Calculated properties

Q: What does r2SCAN+rVV10 on rev-vdW-DF2 geometries give for an ordered monolayer of the sulfonic acid C8H18O3S (R-SO3H → RSO3* + ½ H2, R = octyl) on pristine (110) face of NiAl (molecules packed at 3.46 per nm², 2 to a cell) (remark: this kind of calculation missed its lab check; such changes were mostly too negative)?
A: The change in work function on coating is -0.83 eV.

Task: estimate the r2SCAN+rVV10 on rev-vdW-DF2 geometries result for an ordered monolayer of the sulfonic acid C4H10O3S (R-SO3H → RSO3* + H*, R = butyl, H* on a surface anion) on bare rutile SnO2(110) (2.33 molecules per nm², 1 per cell) (remark: this kind of calculation missed its lab check; sensitive to the slab's thickness; such changes were mostly too negative).
Answer: change in work function on coating (the step in the vacuum level, with no band bending) -2.01 eV

Task: estimate the r2SCAN+rVV10 on rev-vdW-DF2 geometries result for an ordered monolayer of the carboxylic acid C13H26O2 (R-COOH → RCOO* + ½ H2, R = dodecyl) on β-Mo$_2$N, clean (001) surface (molecules packed at 3.69 per nm², 2 to a cell) (remark: this kind of calculation missed its lab check; r2SCAN+rVV10's magnetism here may be an artefact; such changes were mostly too negative).
Answer: change in work function on coating -0.87 eV

Q: What does rev-vdW-DF2 give for an ordered monolayer of the phosphonic acid C12H27O3P (R-PO(OH)2 → RPO3H* + ½ H2, R = dodecyl) on bare ZrN(100) (3.82 molecules per nm², 2 per cell) (remark: this kind of calculation missed its lab check; such changes were mostly too negative)?
A: The change in work function on coating is 0.24 eV.

Task: estimate the r2SCAN+rVV10 on rev-vdW-DF2 geometries result for an ordered monolayer of the carboxylic acid C12H25NO2 (R-COOH → RCOO* + ½ H2, R = 11-aminoundecyl) on Ru(0001) (clean surface) (molecules packed at 4.54 per nm², 2 to a cell) (remark: this kind of calculation missed its lab check; such changes were mostly too negative).
Answer: change in work function on coating -2.48 eV

Q: What does optB88-vdW on rev-vdW-DF2 geometries give for an ordered monolayer of the thiol C12H23F3S (R-SH → RS* + ½ H2, R = 12,12,12-trifluorododecyl) on Ag(111) (clean surface) (molecules packed at 3.47 per nm², 1 to a cell) (remark: this kind of calculation missed its lab check; without the metal adatoms that real thiolates bind; such changes were mostly too negative; noisy by about 0.05 eV)?
A: The change in work function on coating is 0.45 eV.

Q: What does r2SCAN+rVV10 on rev-vdW-DF2 geometries give for an ordered monolayer of the silanetriol C6H7F9O3Si (O-H* + R-Si(OH)3 → O-Si(OH)2R* + H2O, R = 1H,1H,2H,2H-perfluorohexyl) on fully OH-capped 4H-SiC(0001) surface, one OH per topmost Si (molecules packed at 2.44 per nm², 1 to a cell) (remark: this kind of calculation missed its lab check; on the hexagonally stacked one of this polytype's two terraces; such changes were mostly too negative; the silanes aren't cross-linked; the uncoated slab has two close forms, which differ in work function)?
A: The change in work function on coating (the step in the vacuum level, with no band bending) is 1.70 eV.

Task: estimate the optB88-vdW on rev-vdW-DF2 geometries result for an ordered monolayer of the carboxylic acid C7H5F9O2 (R-COOH → RCOO* + ½ H2, R = 1H,1H,2H,2H-perfluorohexyl) on pristine (100) face of TiN (molecules packed at 3.74 per nm², 2 to a cell) (remark: this kind of calculation missed its lab check; such changes were mostly too negative; noisy by about 0.05 eV).
Answer: change in work function on coating 2.21 eV

Task: estimate the BEEF-vdW on rev-vdW-DF2 geometries result for an ordered monolayer of the thiol C7H8S (R-SH → RS* + ½ H2, R = benzyl) on Cu(100) (clean surface) (molecules packed at 4.51 per nm², 2 to a cell) (remark: this kind of calculation missed its lab check; without the metal adatoms that real thiolates bind; such changes were mostly too negative).
Answer: change in work function on coating -1.19 eV

Q: What does BEEF-vdW on rev-vdW-DF2 geometries give for an ordered monolayer of the sulfonic acid C10H5F17O3S (R-SO3H → RSO3* + H*, R = 1H,1H,2H,2H-perfluorodecyl, H* on a surface anion) on bare monoclinic ZrO2(001) (1.86 molecules per nm², 1 per cell) (remark: this kind of calculation missed its lab check; such changes were mostly too negative; the surface may rebuild to a lower form; includes a rearrangement of the surface)?
A: The change in work function on coating (the step in the vacuum level, with no band bending) is -0.26 eV.

Q: What does rev-vdW-DF2 give for an ordered monolayer of the phosphonic acid C8H19O3P (R-PO(OH)2 → RPO3H* + ½ H2, R = octyl) on Pt(111) (clean surface) (molecules packed at 3.75 per nm², 1 to a cell) (remark: this kind of calculation missed its lab check; such changes were mostly too negative)?
A: The change in work function on coating is -1.80 eV.

Task: estimate the optB88-vdW on rev-vdW-DF2 geometries result for an ordered monolayer of the carboxylic acid C12H25NO2 (R-COOH → RCOO* + H*, R = 11-aminoundecyl, H* on a surface anion) on clean α-Al$_2$O$_3$(0001) surface (molecules packed at 3.41 per nm², 2 to a cell) (remark: this kind of calculation missed its lab check; such changes were mostly too negative).
Answer: change in work function on coating (the step in the vacuum level, with no band bending) -1.40 eV

Q: What does r2SCAN+rVV10 on rev-vdW-DF2 geometries give for an ordered monolayer of the phosphonic acid C18H39O3P (R-PO(OH)2 → RPO3H* + H*, R = octadecyl, H* on a surface anion) on bare tetragonal SrTiO3(001), SrO-ended (molecules packed at 4.95 per nm², 3 to a cell) (remark: this kind of calculation missed its lab check; such changes were mostly too negative)?
A: The change in work function on coating (the step in the vacuum level, with no band bending) is 2.03 eV.

Task: estimate the r2SCAN+rVV10 on rev-vdW-DF2 geometries result for an ordered monolayer of the phosphonic acid C11H25O4P (R-PO(OH)2 → RPO3H* + ½ H2, R = 11-hydroxyundecyl) on bare Au(111) (3.92 molecules per nm², 2 per cell) (remark: this kind of calculation missed its lab check; such changes were mostly too negative; without the herringbone reconstruction).
Answer: change in work function on coating 0.28 eV

Task: estimate the BEEF-vdW on rev-vdW-DF2 geometries result for an ordered monolayer of the carboxylic acid C5H10O2 (R-COOH → RCOO* + ½ H2, R = butyl) on bare tetragonal W2N(001), of the β-Mo2N type (5.46 molecules per nm², 1 per cell) (remark: this kind of calculation missed its lab check; such changes were mostly too negative).
Answer: change in work function on coating -1.43 eV

Task: estimate the r2SCAN+rVV10 on rev-vdW-DF2 geometries result for an ordered monolayer of the phosphonic acid C4H11O3P (R-PO(OH)2 → RPO3* + H2, R = butyl) on Ta(110) (clean surface) (molecules packed at 3.72 per nm², 2 to a cell) (remark: this kind of calculation missed its lab check; such changes were mostly too negative).
Answer: change in work function on coating -2.85 eV